Simulation summary

a free-standing (001) film of 6 cation layers cut from tetragonal (P42/nmc) Hf0.5Zr0.5O2, indexed on a 3.6 × 3.6 × 5.2 Å cell, Hf and Zr in alternate planes, with 1 × (O replaced by 2 F) on each face per 26 Å² cell; r2SCAN on r2SCAN+rVV10 geometries (remark: not checked against measurements); energy of the crystal that it was cut from relative to the bulk monoclinic (P21/c) phase 113.7 meV per cation
H interstitial in an amorphous In-Zn mixed oxide (In:Zn = 1:1 by moles of metal), charge -1, as a hydroxyl whose O is bonded to In at 2.27 Å, In at 2.31 Å, In at 2.41 Å, with the next O 2.26 Å from H; r²SCAN (remark: a learned potential made the glass; this method's wavenumbers just missed their lab check); harmonic O-H stretch wavenumber 3534 cm-1; O-H bond length 0.979 Å; Bader charge of H 0.59 e
NiAl (Pm3̄m), Mo diffusion by exchange with a vacancy, on Ni's site, paired with a vacancy of Ni; optB86b-vdW on r2SCAN geometries (remark: the same calculation in r2SCAN missed its lab check; an upper bound); activation energy of diffusion at a fixed vacancy concentration 2.40 eV
clean Mo(110), surface Mo atom (bonded to 10 Mo, and to Cl of the adsorbate; 0.1 Å above the adsorbate-free surface's top heavy atom; one of 4 alike) beside intact adsorbed TaCl5, coverage 0.89 per nm²; r2SCAN ΔSCF on r2SCAN+rVV10 geometries (remark: its lab check passed, but had no case like this; at best metastable, as a reacted form is lower); core-level Mo 3d5/2 binding energy (from the Fermi level, calibrated to one measured line) 227.75 eV; core-level Mo 3d5/2 binding-energy shift (relative to the substrate's own line) -0.15 eV; initial-state part of the Mo 3d5/2 shift (relative to the substrate's own line) -0.01 eV; final-state (screening) part of the Mo 3d5/2 shift (relative to the substrate's own line) -0.14 eV
HexSH adsorbed on β-Si3N4(0001) with 6.0 F and 6.0 NH per nm², coverage 0.67 per nm², intact; rev-vdW-DF2//r2SCAN+rVV10 (remark: not checked against measurements); adsorption energy (negative if bound) -0.58 eV
[SbCl₅]²⁻ in aqueous solution, square pyramidal, singlet; ωB97M-V/SMD//B3LYP-D4 with no outer waters; lowest Wiberg bond order from Sb to Cl 0.44; highest Wiberg bond order from Sb to Cl 0.74
isolated neutral Ba–W diatomic system, lowest electronic state found, spin-unrestricted; scalar-relativistic ωB97M-V (remark: unlike r2SCAN's); net number of unpaired spins (0.7 Å apart) 4; net number of unpaired spins (1.2 Å apart) 0.00; net number of unpaired spins (1.5 Å apart) 2; net number of unpaired spins (1.6 Å apart) 2; net number of unpaired spins (1.8 Å apart) 2; net number of unpaired spins (2 Å apart) 2
α-cristobalite SiO2(101) with 4.9 Si-CH3 per nm², O atom (in O3; bonded to O, and to Si of the surface) of reacted O3 (turned into CH3O3 (with CH3 from the slab, on Si)), coverage 0.61 per nm²; r2SCAN+rVV10 (remark: other products may be lower); bond length O-O 1.46 Å; bond length O-Si (to the surface) 1.67 Å; height above the adsorbate-free surface's top heavy atom -0.6 Å
4-layer stack of BN in Ab Bc Ca Ab stacking, sites lettered from the bottom, anions in capitals, in an applied vertical field D/ε0, positive upward, atoms held fixed; HSE06 on r2SCAN+rVV10 geometries (remark: not checked against measurements); calculated band gap at 0 V/nm 5.425 eV
Rh (Fm3̄m), unsupported (100) film with a thickness of 1.71 nm, made, 9 atomic layers, 300 K, current along [001]; r²SCAN (remark: not checked against measurements); ballistic conductance per width 40.5 G₀/nm; ballistic conductance per cross-sectional area 1.83 ×10¹⁵ S/m²; ratio to the bulk's ballistic conductance per area 0.771; ratio to the bulk's conductivity (at the same constant relaxation time) 0.596
Re on W's site in free-standing monolayer WSe2 (2H) under 4% biaxial tension; rev-vdW-DF2 (remark: depends on the cell's size; not checked against measurements); formation energy when neutral (from hcp Re and bcc W) 1.33 eV
aqueous-phase scission of the silicon–oxygen bond in Si(OH)F₂-OSiH₃ (a molecular model for SiO₂) by the HF₂⁻ ion, 3 further explicit waters, etchant at 1 mol/L, an alternative to the lowest path found, associative path; LC-ωPBE-D3(BJ)/SMD//B3LYP-D4 (remark: this method missed its lab check); Gibbs energy barrier at 25 °C (largest rise from the reactants or any minimum reached first) 34.6 kJ/mol